Calculated properties

Task: estimate the r²SCAN+rVV10 result for Mo3TiCu2Se8 [R-3m].
Answer: enthalpy of formation -0.7 eV per atom

Measurements on Ca2B2O5 (phase not stated) find a formation enthalpy of -2757 kJ/mol, or -3.175 eV/atom (298 K).
Q: What does r2SCAN meta-GGA give for Ca2B2O5 [P-1]?
A: The enthalpy of formation is -3.1 eV per atom.

Q: What does r²SCAN+D4 give for TaS2Cl2 [C2/m]?
A: The enthalpy of formation is -1.2 eV per atom.

Q: What does r2SCAN meta-GGA give for Rb2Na2Bi2Ge2O13C2 [C2]?
A: The enthalpy of formation is -1.7 eV per atom.

Q: What does r²SCAN+rVV10 give for CsCu2NbSe2S2 [P-4]?
A: The enthalpy of formation is -0.9 eV per atom.

Q: What does r2SCAN meta-GGA give for Ta2InS4 [Pmm2]?
A: The enthalpy of formation is -1.1 eV per atom.

Task: estimate the DFT (PBEsol) result for Sr2Ge5N8 [Cc].
Answer: enthalpy of formation -0.5 eV per atom

Task: estimate the r2SCAN meta-GGA result for W2Tl3O8 [R-3m].
Answer: enthalpy of formation -1.7 eV per atom

Q: What does r²SCAN+rVV10 give for ordered Ga0.25Al0.75Sb0.5As0.5 [P-4m2]?
A: The enthalpy of formation is -0.4 eV per atom.

Task: estimate the r2SCAN meta-GGA result for Ge2Ru3O10 [P21/c].
Answer: enthalpy of formation -1.2 eV per atom

Q: What does r2SCAN meta-GGA give for CsK3LaBi3S8 [R32]?
A: The enthalpy of formation is -1.2 eV per atom.

Task: estimate the r2SCAN meta-GGA result for ScCuS2 [P3m1].
Answer: enthalpy of formation -1.5 eV per atom

Task: estimate the r²SCAN+rVV10 result for ZrSbPS2 [R3m].
Answer: enthalpy of formation -1.0 eV per atom

Task: estimate the r2SCAN meta-GGA result for NiNd2GeO6 [P21/c].
Answer: enthalpy of formation -2.7 eV per atom

Task: estimate the r2SCAN meta-GGA result for HgCu2O4 [Pbcm].
Answer: enthalpy of formation -0.5 eV per atom

Q: What does HSE06 hybrid DFT give for Al3H6B2C3P5O20 [P21]?
A: The enthalpy of formation is -2.1 eV per atom.

Q: What does r2SCAN meta-GGA give for Co3Rh2Pd4 [Cmcm]?
A: The enthalpy of formation is 0.0 eV per atom.

Task: estimate the HSE06 hybrid DFT result for Lu2TeSIBr [P21/m].
Answer: enthalpy of formation -1.9 eV per atom

Task: estimate the r2SCAN meta-GGA result for perovskite ScYO3.
Answer: enthalpy of formation -3.8 eV per atom

Task: estimate the r2SCAN meta-GGA result for GdV3O6 [Pnma].
Answer: enthalpy of formation -2.9 eV per atom

Q: What does r2SCAN meta-GGA give for Ni9Pa2P [P-6m2]?
A: The enthalpy of formation is -0.4 eV per atom.

Q: What does r2SCAN meta-GGA give for AlFePd2 [I4/mmm]?
A: The enthalpy of formation is -0.5 eV per atom.

Task: estimate the r2SCAN meta-GGA result for WBa2O2N2 [P21/c].
Answer: enthalpy of formation -2.0 eV per atom

Q: What does r2SCAN meta-GGA give for K3Bi2P3O12 [C2/c]?
A: The enthalpy of formation is -2.3 eV per atom.

Task: estimate the r²SCAN+U result for AlBe4CuO6 [R-3m].
Answer: enthalpy of formation -2.8 eV per atom

Task: estimate the r²SCAN+D4 result for LaTe3 [Cmcm].
Answer: enthalpy of formation -1.3 eV per atom

Task: estimate the r²SCAN+rVV10 result for Be3SiO [C2/c].
Answer: enthalpy of formation -0.8 eV per atom

Task: estimate the SCAN result for WZrO4 [P21/c].
Answer: enthalpy of formation -2.9 eV per atom

Q: What does r2SCAN meta-GGA give for Ti2Fe3Zn [P-3m1]?
A: The enthalpy of formation is -0.1 eV per atom.

Task: estimate the r²SCAN+rVV10 result for MgHg2ZnS4 [I-42m].
Answer: enthalpy of formation -0.7 eV per atom

Q: What does r2SCAN meta-GGA give for AlPd2Li [Fm-3m]?
A: The enthalpy of formation is -0.8 eV per atom.

Task: estimate the r²SCAN+rVV10 result for Tc3Mo3RbCsSb3Se3 [P21/m].
Answer: enthalpy of formation -0.5 eV per atom